{"compound": "In₃Ga₂AlSb₆ (indium gallium aluminum antimonide)", "space_group": "C2, No. 5", "method": "DFT (PBEsol)", "mean distance between the antimony site and the 4 closest atoms [angstrom]": 2.740}